{"formula": "Mg2Si", "sg": "Fm-3m", "case": "-1.2% uniaxial strain along [001]", "experimental value": "unstrained Mg2Si (Fm-3m): density = 1.99 g/cm³ (300 K)", "xc": "HSE06", "calculated density [g/cc]": 2.018, "average nearest-neighbor distance [Å]": 2.737, "shortest bond length from Mg to its first coordination sphere [Å]": 2.737, "longest center-to-vertex distance in the Mg coordination polyhedron [Å]": 2.737, "mean lateral strain ε_lat [%]": 0.195}
{"formula": "La2LuZr3Ga4", "sg": "C222", "xc": "HSE06", "enthalpy of formation [eV/atom]": -0.5}
{"formula": "monoclinic MoZr2S6", "sg": "C2/m", "xc": "rVV10", "remark": "doubtful: the cells may be in different spin or electronic states, so their differences needn't come from the stated change; without LO-TO splitting", "maximum zone-center phonon frequency (no LO-TO splitting) [1/cm]": 329}
{"formula": "tetragonal Co2MnMg", "sg": "P4/mmm", "case": "-2.25% biaxial strain in the (001) plane", "xc": "HSE06", "remark": "doubtful: it relaxed to a cell whose proportions differ from the given one's by over 8%", "lowest zone-centre optic mode frequency (negative when imaginary) [1/cm]": 115.2}
{"formula": "rock-salt BeTe", "xc": "OFR2", "enthalpy of formation [eV/atom]": 0.1}
{"formula": "monoclinic CdKClBr2", "sg": "P21/m", "xc": "ωB97X", "calculated smallest valence-to-conduction band gap at the same k-point [eV]": 8.915}
{"formula": "rhombohedral W3NiTiHf", "sg": "R3m", "xc": "MS1", "average DOS within approximately ±0.4 eV of the Fermi level [states/eV per atom]": 1.016, "alloy formation enthalpy from the F-43m parent compounds HfTiNi4 and HfTiW4 [meV/atom]": 124.6}
{"formula": "cubic BeCaSi", "sg": "F-43m", "xc": "PBEsol", "enthalpy of formation [eV/atom]": 0.1}
{"formula": "tetragonal LiNi5", "sg": "P4/mmm", "xc": "HSE06", "mean atomic volume [Å^3/atom]": 11}
{"formula": "hexagonal LiO", "case": "+1.6% biaxial strain in the (0001) plane, other dimensions held", "xc": "PET-OMat-S (machine-learned potential)", "E(ε) − E(0) [meV/atom]": 2.841, "mean in-plane stress σ∥ (positive = tensile) [GPa]": 3.324}
{"formula": "Ti4NbCo5", "sg": "P4/mmm", "case": "at 3 GPa", "xc": "SevenNet-0 (machine-learned potential)", "mean atomic volume [Å^3/atom]": 13}
{"formula": "tetragonal Cu5Ag", "sg": "P4/mmm", "case": "+0.75% uniaxial strain along [110]", "xc": "r2SCAN", "cell parameter a [Å]": 2.682, "cell parameter along the c axis [Å]": 10.40, "calculated density [g/cc]": 9.448, "average nearest-neighbor distance [Å]": 2.520, "shortest bond length from Cu to its first coordination sphere [Å]": 2.486, "longest center-to-vertex distance in the Cu coordination polyhedron [Å]": 2.737}
{"formula": "Ba3Pd3Zn3Ga2Si", "sg": "Cm", "xc": "r2SCAN", "average DOS within approximately ±0.4 eV of the Fermi level [states/eV per atom]": 0.561, "maximum zone-centre phonon frequency ω_max of the modelled cell [1/cm]": 299.6}
{"formula": "cubic WO2", "sg": "Fm-3m", "experimental value": "WO2 (P21/c): density = 10.8 g/cm³", "xc": "r2SCAN", "cell parameter a [Å]": 4.904, "calculated density [g/cc]": 12.16, "average nearest-neighbor distance [Å]": 2.123, "average bond length from W to its 8 closest atoms [Å]": 2.123}
{"formula": "cubic HfMgF6", "sg": "Fm-3m", "xc": "PBEsol", "remark": "doubtful", "hole effective mass (harmonic mean over directions) [m_0]": 3.347}
{"formula": "trigonal Y2BaS3", "sg": "P-3m1", "xc": "r2SCAN", "ρph(300 K) in the ab plane [uOhm cm]": 26.13, "c-axis resistivity due to electron-phonon scattering at 300 K [uOhm cm]": 32.49, "λ": 0.408, "electron mean free path (EMFP) at 300 K [nm]": 7.025}